{"compound": "C22H28N2O2S2", "space_group": "C2, No. 5", "method": "r²SCAN+rVV10", "bulk-to-shear modulus ratio": 2.22, "longitudinal wave velocity [km s⁻¹]": 3.67, "S-wave velocity V_S [km s⁻¹]": 1.95, "average acoustic velocity [km s⁻¹]": 2.18, "θ_Debye [K]": 311, "minimum lattice contribution to the thermal conductivity [W/m·K]": 0.97}
{"compound": "LiAgHg2Br6", "space_group": "R-3, No. 148", "method": "r²SCAN+rVV10", "cell volume per atom [A^3/atom]": 27}
{"compound": "Sc4Mg3In", "space_group": "I4/mmm, No. 139", "method": "r2SCAN", "unscreened Drude plasma frequency ħω_p [eV]": 2.44, "energy of the lowest-lying plasmon [eV]": 12.22, "Q_LSP (−ε′/ε″) at 633 nm": 0.14, "opaque-surface solar absorptance α_sol [%]": 44, "visible light transmission (VLT) through a 10 nm film [%]": 27, "width of the energy range where the principal components of Re ε differ in sign [eV]": 0.00}
{"compound": "ZnIn2Se3S", "space_group": "P1, No. 1", "method": "r²SCAN+rVV10", "DOS effective mass m_d* of the conduction band [m_e]": 0.16, "effective density of states at the conduction band edge at room temperature [cm⁻³]": 1.7e+18, "splitting between the lowest and second-lowest conduction bands [eV]": 1.41, "hole mass [m_e]": 0.71, "valence-band density-of-states effective mass [m_e]": 1.4, "N_V (300 K) [cm⁻³]": 4.4e+19}
{"compound": "VFeZn", "space_group": "P3m1, No. 156", "method": "r2SCAN", "net magnetization [μB per atom]": 0.4}
{"compound": "Suzuki-type Li6MgBr8", "space_group": "Fm-3m, No. 225", "method": "r2SCAN", "electron effective mass m* [m_e]": 0.36}
{"compound": "KMgCl3", "space_group": "Pm-3m", "method": "r2SCAN", "d_NN(Mg–Cl) [Å]": 2.48, "d_NN(K–Cl) [Å]": 3.51}
{"compound": "Tl2TbYS4", "space_group": "P2/m, No. 10", "method": "r²SCAN+rVV10", "effective mass of holes along c* [m_e]": 0.20, "hole effective mass along b [m_e]": 0.59, "a-axis hole effective mass [m_e]": 0.59}
{"compound": "CePaV2O8", "space_group": "C2", "method": "HSE06", "largest sphere-integrated V moment magnitude [μ_B]": 1.48}
{"compound": "NaSrInBr6", "space_group": "P-31c", "method": "r²SCAN+rVV10", "cell volume per atom [A^3/atom]": 32}
{"compound": "BaMgMnF7", "space_group": "P21/c", "method": "r²SCAN+U", "energy separation between the spin-up and spin-down valence band maxima [eV]": 1.63, "CBM offset between the two spin channels [eV]": 2.19}
{"compound": "Mn2Ta2O7", "space_group": "C2/m, No. 12", "method": "r²SCAN+U", "mean Mn Bader volume [Å³]": 10.9, "mean Ta Bader volume [Å³]": 10.7, "mean O Bader volume [Å³]": 16.3}
{"compound": "PtCu3", "space_group": "I4/mmm, No. 139", "method": "r2SCAN", "cell volume per atom [A^3/atom]": 12}
{"compound": "YHfN2", "space_group": "R-3m", "method": "r2SCAN", "elastic constant C11 [GPa]": 434, "elastic constant C12 [GPa]": 107, "elastic constant C13 [GPa]": 125, "elastic constant C33 [GPa]": 427, "elastic constant C44 [GPa]": 175, "elastic constant C14 [GPa]": 16.6}
{"compound": "CaLaMnTiO6", "space_group": "Pc", "method": "r²SCAN+U", "avg. spin mag. moment per Mn (own + induced) [μ_B]": 4}
{"compound": "MnNbSe4", "space_group": "P2/m, No. 10", "method": "r²SCAN+rVV10", "bulk elastic modulus [GPa]": 35}
{"compound": "VPdPt2", "space_group": "I4/mmm, No. 139", "method": "r2SCAN", "avg. spin mag. moment per V (own + induced) [μ_B]": 1.13}
{"compound": "BaIn(AsO4)2", "space_group": "C2/m", "method": "r2SCAN", "abs(C_Q) for In [MHz]": 69.8, "frequency of the uppermost In NQR line [MHz]": 11.5, "arsenic electric field gradient (V_zz) [×10²¹ V/m²]": 5.80, "η_Q(As)": 0.81, "abs(C_Q) for As [MHz]": 43.7, "frequency of the uppermost As NQR line [MHz]": 24.1}
{"compound": "KWCl6 (potassium hexachlorotungstate(V))", "space_group": "C2/c, No. 15", "method": "r²SCAN+U+rVV10", "magnitude of the W spin magnetic moment with spin-orbit coupling [μ_B]": 0.62}
{"compound": "YIrAl4", "space_group": "Cmcm", "method": "r2SCAN", "reflectance at a wavelength of 450 nm [%]": 54, "reflectance at a wavelength of 550 nm [%]": 56, "reflectance at a wavelength of 633 nm [%]": 60, "reflectance at a wavelength of 650 nm [%]": 60}
{"compound": "Y2ScPt9", "space_group": "P4/mmm", "method": "r2SCAN", "Pt–Pt nearest-neighbor distance [Å]": 2.80, "d_NN(Sc–Pt) [Å]": 2.80, "d_NN(Y–Pt) [Å]": 2.87}
{"compound": "K2Cu3Zn(PO4)3F", "space_group": "P2_1/m, No. 11", "method": "r²SCAN+U", "E above hull [meV/atom]": 0.0, "density ρ [g/cm³]": 3.83}
{"compound": "Fr2Pb3O6", "space_group": "C2/m", "method": "r2SCAN", "theoretical band gap [eV]": 1.2}
{"compound": "PdCu4", "space_group": "P4_2/m, No. 84", "method": "r2SCAN", "E_form [eV atom⁻¹]": -0.1}
{"compound": "Ti8InSb2", "space_group": "C2/m, No. 12", "method": "r2SCAN", "volume scaling exponent of the magnetic moment": 2.11, "modulus of hydrostatic compression [GPa]": 102}
{"compound": "Pd2PtAs", "space_group": "Cmcm, No. 63", "method": "r2SCAN", "product of resistivity and electron mean free path along the least favourable axis [×10⁻¹⁶ Ω m²]": 19.6}
{"compound": "Cs2AgCdCl5", "space_group": "Cmc2_1, No. 36", "method": "r²SCAN+rVV10", "electron effective mass m* [m_e]": 0.48}
{"compound": "CaRu2Sb2", "space_group": "I4/mmm, No. 139", "method": "r2SCAN", "E_form [eV atom⁻¹]": -0.5}
{"compound": "Mg3In", "space_group": "Pmmm, No. 47", "method": "r2SCAN", "average Bader charge of Mg [e]": 0.76, "average Bader charge of In [e]": -2.28}
{"compound": "ordered Cs0.25Na0.75I", "space_group": "Cmmm, No. 65", "method": "HSE06", "theoretical band gap [eV]": 4.3}
{"compound": "SrPdO3", "space_group": "Cmcm, No. 63", "method": "r2SCAN", "E_form [eV atom⁻¹]": -1.6}
{"compound": "Sr3AgSbO6", "space_group": "R-3c, No. 167", "method": "r2SCAN", "silver electric field gradient (V_zz) [×10²¹ V/m²]": -8.40, "η_Q(Ag)": 0.00, "strontium electric field gradient (V_zz) [×10²¹ V/m²]": -5.98, "η_Q(Sr)": 0.28, "abs(C_Q) for Sr [MHz]": 44.1, "frequency of the uppermost Sr NQR line [MHz]": 7.31}